crystal & space group & system & theory & remark & result \\
\hline
the reaction HfHCpCl2* → HfHCpCl* + Cl* on Hf/N-terminated HfN(100) & - & - & RPBE//rev-vdW-DF2 & this method puts whole depositions too far uphill & reaction energy (each species adsorbed separately) -0.07 eV \\
clean (010)-oriented NiSi surface (Pnma convention, b shorter than a and c) & - & surface Si atom (bonded to 4 Ni and Si, and to N of the adsorbate; level with the adsorbate-free surface's top heavy atom) beside intact adsorbed tBuNH2, areal coverage of 0.89 per square nanometer & RPBE ΔSCF on r2SCAN+rVV10 geometries & its lab check passed, but had no case like this; the thin slab distorts; the surface is metastable, as it has a lower form & core-level Si 2p3/2 binding energy (from the Fermi level, calibrated to one measured line) 99.91 eV; core-level Si 2p3/2 binding-energy shift (relative to the substrate's own line) 0.23 eV \\
monoclinic HfO2 & P21/c & Ta on Hf's site next to Y on Hf's site, charge +1, spin 1/2, about C1 symmetry, nucleus: Y with 7 O at 2.16 to 2.37 Å, part of the defect, 2.37 Å from the atom with the most spin & PBEsol on HSE06 geometries & - & net spin on the atom (in its Voronoi cell) -0.004 electrons \\
F-43m ZnSe host with phosphorus incorporated at 1.56% of the selenium lattice positions (3.4×10²⁰ cm⁻³) & - & periodic charge-neutral doping, pristine r2SCAN lattice constants, SOC not included & LAK on r2SCAN geometries & not checked against measurements & Fermi level below the valence band edge (undoped host with as many holes in rigid bands) 0.089 eV; density of states at the Fermi level (undoped host with as many holes in rigid bands) 5.8e+21 per eV per cm³ \\
N at the symmetric Σ9 (114)[1-10] tilt GB in Ir (fcc) & - & at interstitial sites, 0.8 atoms nm⁻² of solute & r²SCAN & a lower structure may exist & shortest N-Ir distance 2.03 Å; Bader charge of the N solute -0.94 e; expansion normal to the boundary, relative to the clean one 0.04 Å \\
(V_S + N) near the interface of monolayer MoS$_{2}$ with an overlying amorphous SiO$_{2}$ film & - & z = 1.5 Å into the MoS$_{2}$ monolayer, with z = 0 at interface 1 & HISS & one site in one model; one charge is only metastable; the same calculation in HSE06 missed its lab check & transition level above valence band of monolayer MoS2 (+1/0) -0.03 eV \\
amorphous In-Ga-Zn-O (In:Ga:Zn = 1:3:6) & - & Ga atom (bonded to 4 O; 3.44 Å from the defect) at an O vacancy (charge 0; the missing O was bonded to 1 Ga and 3 Zn; nearest metals Ga at 1.6 Å, Zn at 1.6 Å, Zn at 2.1 Å, Zn at 2.4 Å and Ga at 3.4 Å) & LAK on r2SCAN geometries & such values missed their lab check; a learned potential made the glass & quadrupole coupling C_Q of ⁷¹Ga 8.7 MHz \\
amorphous In-Ga oxide (In:Ga = 1:2) & - & O atom (bonded to 1 In and 2 Ga; 2.47 Å from the defect) at an O vacancy (charge +2; the missing O was bonded to 2 In and 2 Ga; nearest metals Ga at 2.3 Å, In at 2.4 Å, Ga at 2.4 Å, In at 2.4 Å and Ga at 3.3 Å) & LAK on r2SCAN geometries & such values missed their lab check; a learned potential made the glass & quadrupole coupling C_Q of ¹⁷O 4.93 MHz \\
the reaction NH3* + O* → NH2* + OH* on Pt(111) & - & - & r2SCAN+rVV10//rev-vdW-DF2 & the same calculation in rev-vdW-DF2 missed its lab check; the saddle is mainly another motion than the bond's breaking & activation barrier from the separately adsorbed reactants 1.90 eV \\
ScAl7N8 & Cm & Au on Al's site, an ordered alloy, on the 2a site with 4 N neighbours at a mean 1.91 Å, with the pure elements as reservoirs & HSE06 & not checked against measurements & formation energy with Fermi level in mid gap 7.23 eV; most stable charge with Fermi level in mid gap -2 e; formation energy with Fermi level at valence band top (charge +4) 6.34 eV; formation energy with Fermi level at valence band top (charge +1) 7.01 eV; formation energy with Fermi level at valence band top (charge 0) 8.18 eV; formation energy with Fermi level at valence band top (charge -1) 10.09 eV \\
V2AlC & P63/mmc & Ti on V's site & r²SCAN & not checked against measurements & solution energy (against bulk Ti and bulk V) -0.40 eV \\
wurtzite Al0.75Sc0.25N with Hf on 6.25% of the cation sites and compensating vacancies on 2.08% of the cation sites & - & (0001) film at +2% biaxial strain, one quasi-random Al32Sc12Hf3N48 cell & r2SCAN+rVV10 & - & mean Bader charge of N -2.29 e \\
rhodium monosilicide (RhSi) & #62 & Ta diffusing by the vacancy mechanism, Rh-substitutional, in a pair with V_Rh, axes chosen so that c > a > b & RPBE on r2SCAN geometries & not checked against measurements; may not be converged with the cell's size & solute-vacancy binding energy (positive if they attract) 0.29 eV \\
amorphous indium-gallium oxide (2:1 In:Ga) & - & H on metal at interstitial H (charge -1) & LAK on r2SCAN geometries & such values missed their lab check, which had only other elements; a learned potential made the glass; some sites aren't minima in HSE06; some sites include a lasting rearrangement of the glass; most sites probably have a lower form & size of the quadrupole coupling C_Q of ²H (mean over 32 sites) 0.061 MHz; size of the quadrupole coupling C_Q of ²H (lowest of 32 sites) 0.036 MHz; size of the quadrupole coupling C_Q of ²H (highest of 32 sites) 0.099 MHz; scatter (1σ) of the size of the quadrupole coupling C_Q of ²H (over 32 sites) 0.017 MHz; size of the quadrupole coupling C_Q of ²H (mean over the 3 sites where it's bonded to 1 Ga) 0.081 MHz; size of the quadrupole coupling C_Q of ²H (mean over the 4 sites where it's bonded to 1 In) 0.057 MHz \\
the reaction Rh(EtCp)(chd)* → Rh(cyclo[C(CHCH3)CHCHCHCH])(chd)* + H* on Rh(211) precovered with 7.3 CO per nm² & - & 1.78 nm² cell, chd: 1,3-cyclohexadiene & harmonic transition-state theory on RPBE//rev-vdW-DF2 & may be too fast, as any rise to the separated fragments isn't counted; the reactant is unbound in this method, so this means little & log10 of the forward rate constant in s⁻¹ (200 °C) 1.9; log10 of the forward rate constant in s⁻¹ (300 °C) 3.8; log10 of the forward rate constant in s⁻¹ (400 °C) 5.0 \\
amorphous Ga-Zn oxide (Ga:Zn = 1:2) & - & O atom (bonded to 2 Ga and 2 Zn at 1.86 to 2.40 Å), defect-free, quenched sample 3 & HSE06 on r2SCAN geometries & such values missed their lab check; a learned potential made the glass & quadrupole coupling C_Q of ¹⁷O 3.60 MHz \\